First-principles data

Ni16Co13 (I-43m) by r2SCAN => largest atomic magnetic moment 2.03 μ_B, net magnetization 1.31 T, magnitude of the spin polarisation of the Fermi-level density of states 69 %, E(lowest non-FM order) − E(FM) 36 meV per magnetic atom
Mn7C3 (Pnma) by r2SCAN => largest atomic magnetic moment 3.10 μ_B, net magnetization 0.00 T, magnitude of the spin polarisation of the Fermi-level density of states 0.00 %
TaMoO5 (C2/m) by r²SCAN+U (remark: the magnetic order is undecided) => largest atomic magnetic moment 0.46 μ_B, net magnetization 0.00 T, E(lowest non-FM order) − E(FM) 0.0 meV per magnetic atom
Be6Co8Sr2NaSi2 (P4/mmm) by r2SCAN => largest atomic magnetic moment 1.07 μ_B, net magnetization 0.00 T, magnitude of the spin polarisation of the Fermi-level density of states 0.00 %, E(lowest non-FM order) − E(FM) -16 meV per magnetic atom
Ti2CaO4 (Cmcm) by HSE06 => largest atomic magnetic moment 0.63 μ_B, net magnetization 0.00 T, E(lowest non-FM order) − E(FM) -128 meV per magnetic atom
NiLaB (P4/nmm) by r2SCAN (remark: the magnetic order is undecided) => largest atomic magnetic moment 0.29 μ_B, net magnetization 0.00 T, magnitude of the spin polarisation of the Fermi-level density of states 0.00 %, E(lowest non-FM order) − E(FM) -3 meV per magnetic atom
Pt17HgS36 (P-3m1) by HSE06+D3 (remark: the magnetic order is undecided) => largest atomic magnetic moment 0.13 μ_B, net magnetization 0.02 T
Pt7Ni2 (I4/mmm) by r2SCAN => largest atomic magnetic moment 1.11 μ_B, net magnetization 0.42 T, magnitude of the spin polarisation of the Fermi-level density of states 34 %, E(lowest non-FM order) − E(FM) 16 meV per magnetic atom
NbBa2O4 (I4/mmm) by r2SCAN => largest atomic magnetic moment 0.25 μ_B, net magnetization 0.00 T, magnitude of the spin polarisation of the Fermi-level density of states 0.00 %, E(lowest non-FM order) − E(FM) -10 meV per magnetic atom
Pt3Ir2RhOsNi2Co (P4mm) by r2SCAN (remark: the magnetic order is undecided) => largest atomic magnetic moment 2.21 μ_B, net magnetization 0.00 T, magnitude of the spin polarisation of the Fermi-level density of states 0.00 %, E(lowest non-FM order) − E(FM) -3.9 meV per magnetic atom
Ta3Co2Au2 (I4/mmm) by r2SCAN => largest atomic magnetic moment 1.65 μ_B, net magnetization 0.00 T, magnitude of the spin polarisation of the Fermi-level density of states 0.00 %, E(lowest non-FM order) − E(FM) -7 meV per magnetic atom
VTi4N5 (C2/m) by r2SCAN => largest atomic magnetic moment 1.36 μ_B, net magnetization 0.00 T, magnitude of the spin polarisation of the Fermi-level density of states 0.00 %, E(lowest non-FM order) − E(FM) -49 meV per magnetic atom
Ir8K24O33 (Amm2) by r2SCAN (remark: the magnetic order is undecided) => largest atomic magnetic moment 0.66 μ_B, net magnetization 0.08 T, E(lowest non-FM order) − E(FM) -1 meV per magnetic atom
CoFe3Ti4 (R-3m) by r2SCAN => largest atomic magnetic moment 1.27 μ_B, net magnetization 0.13 T, magnitude of the spin polarisation of the Fermi-level density of states 57 %
W3Ti2RbN6 (P-6m2) by r2SCAN (remark: the magnetic order is undecided) => largest atomic magnetic moment 0.30 μ_B, net magnetization 0.09 T, magnitude of the spin polarisation of the Fermi-level density of states 8 %, E(lowest non-FM order) − E(FM) 0.0 meV per magnetic atom
Ti21Sc6C26 (Fm-3m) by PBEsol (remark: the magnetic order is undecided) => largest atomic magnetic moment 0.03 μ_B, net magnetization 0.02 T, magnitude of the spin polarisation of the Fermi-level density of states 8 %
LiMn11Ge11O36S (P1) by HSE06 (remark: the magnetic order is undecided) => largest atomic magnetic moment 4.25 μ_B, net magnetization 0.38 T, E(lowest non-FM order) − E(FM) -8 meV per magnetic atom
NiCe4Sb4 (P-43m) by r2SCAN (remark: the magnetic order is undecided) => largest atomic magnetic moment 0.96 μ_B, net magnetization 0.16 T, magnitude of the spin polarisation of the Fermi-level density of states 83 %, E(lowest non-FM order) − E(FM) 0.0 meV per magnetic atom
Ti2MnO6 (I4_1/amd) by r2SCAN (remark: the magnetic order is undecided) => largest atomic magnetic moment 2.51 μ_B, net magnetization 0.00 T, E(lowest non-FM order) − E(FM) -0.1 meV per magnetic atom
Bi14SnTcAs8S12 (Pm) by r2SCAN => largest atomic magnetic moment 1.92 μ_B, net magnetization 0.00 T, E(lowest non-FM order) − E(FM) -12 meV per magnetic atom
OsRe2I9 (P21/m) by r²SCAN+rVV10 => largest atomic magnetic moment 0.31 μ_B, net magnetization 0.00 T, E(lowest non-FM order) − E(FM) -2 meV per magnetic atom
V5S9 (P-1) by r2SCAN (remark: the magnetic order is undecided) => largest atomic magnetic moment 1.82 μ_B, net magnetization 0.33 T, magnitude of the spin polarisation of the Fermi-level density of states 100 %, E(lowest non-FM order) − E(FM) 4 meV per magnetic atom
Zr12CoCd2Ca9O36 (P1) by r2SCAN (remark: the magnetic order is undecided) => largest atomic magnetic moment 2.59 μ_B, net magnetization 0.04 T, E(lowest non-FM order) − E(FM) 0.0 meV per magnetic atom
Cu4O4N (P-1) by r²SCAN+U+rVV10 => largest atomic magnetic moment 0.64 μ_B, net magnetization 0.00 T, E(lowest non-FM order) − E(FM) -43 meV per magnetic atom